Computed values

According to PBEsol, the band of the bend of OH bonded to two Al (the highest in wavenumber of 3 such; one mode per cell) at the reacting site after the step O-H* + SiMe3Cl → O-SiMe3* + HCl on hydroxylated α-Al2O3(0001), with 15.3 bridging OH per nm² (1.4 nm² cell) (remark: not checked against measurements; the product may have lower forms) has an IR intensity per cell with the field normal to the surface of 7.8 km/mol.
At the r2SCAN+rVV10 level, the band of the O-H stretch of weakly hydrogen-bonded OH bonded to Si (one mode per cell) at the reacting site after the step O-H* + Hf(OMe)4 → O-Hf(OMe)3* + MeOH on OH-terminated α-cristobalite SiO2(101) with 4.9 single Si-OH groups per nm² (cell area 1.6 nm²) (remark: not checked against measurements; the product may have lower forms) shows an IR intensity per cell with the field normal to the surface of 12 km/mol.
According to PBEsol, the band of the Si-H stretch of SiH bonded to three Si (one mode per cell) at the reacting site after the step N-H* + SiMe3(NMe2) → N-SiMe3* + HNMe2 on Si(100)-(2×1) with 0.5 ML NH2 and 0.5 ML H (one of each on every dimer, NH2 all on one side of the row) (cell area 1.2 nm²) (remark: not checked against measurements; the product may have lower forms) has an IR intensity per cell with the field normal to the surface of 13 km/mol.
According to PBEsol, the band of the antisymmetric Si-N stretch of NH bonded to two Si (one mode per cell) at the reacting site after the step N-H* + SiMe2(NMe2)2 → N-SiMe(NMe2)2* + CH4 on β-Si3N4(0001) with NH2 and NH coverages of 6.0 and 6.0 nm⁻² (cell area 1.5 nm²) (remark: not checked against measurements; the product may have lower forms; rough, from few k-points) has an in-plane infrared intensity Ix + Iy per cell of 210 km/mol.
According to rev-vdW-DF2, the band of the O-H stretch of OH bonded to Hf (one mode per cell) at the reacting site before the step O-H* + WF6 → O-WF5* + HF on hydroxylated monoclinic HfO2(-111), with 2.3 terminal OH and 2.3 bridging OH per nm² (1.3 nm² cell) (remark: not checked against measurements) has an IR intensity per cell with the field normal to the surface of 12 km/mol.
According to PBEsol, the band of the umbrella of CH3 bonded to Si (3 modes per cell) at the reacting site after the step O-H* + SiMe3(NMe2) → O-SiMe3* + HNMe2 on Ge(100)-(2×1) with 0.5 ML OH and 0.5 ML H (one of each on every dimer, OH all on one side of the row) (cell area 1.3 nm²) (remark: not checked against measurements; the product may have lower forms) has an IR intensity per cell with the field normal to the surface of 17 km/mol.